Simulation summary

## NbSbTi2 in Ama2, under biaxial strain of -1.5% in the (001) plane
r²SCAN results
calculated bandgap energy: 0.0 eV

## Zr2SOH2Br2 in Pm, +2.4% shear strain between [100] and [010]
rev-vdW-DF2 results
strong-absorption onset (α = 10 μm⁻¹): 2.619 eV
R(589 nm): 25.40 %
refractive index n (λ = 589 nm): 3.032
extinction coefficient k at 589 nm: 0.000
refractive index n (λ = 193 nm): 1.766
extinction coefficient k at 193 nm: 1.923